Calculated properties

compound, theory, remark, result
the reaction SiH2OH* → SiHOH* + H* on Ru(0001), harmonic transition-state theory on optB88-vdW//rev-vdW-DF2, the same calculation in rev-vdW-DF2 missed its lab check on barriers; a bond is so stretched that an adsorbate may be little more than its pieces, "log₁₀ of the forward rate constant kf (s⁻¹) at 200 °C 13.0; log₁₀ of the forward rate constant kf (s⁻¹) at 300 °C 13.0; log₁₀ of the forward rate constant kf (s⁻¹) at 400 °C 13.0; common logarithm of the rate constant of the back reaction in s⁻¹ per site, at 300 °C and unit coverages 10.2"
the reaction cyclo[CCCH(O)CHCHCH]* → CHCHCHCCCHO* on Mo(110), harmonic transition-state theory on r2SCAN+rVV10//rev-vdW-DF2, the same calculation in rev-vdW-DF2 missed its lab check on barriers, "log₁₀ of the forward rate constant kf (s⁻¹) at 200 °C 4.5; log₁₀ of the forward rate constant kf (s⁻¹) at 300 °C 6.1; log₁₀ of the forward rate constant kf (s⁻¹) at 400 °C 7.2; log10 kb(300 °C) in s⁻¹, backward reaction -1.8"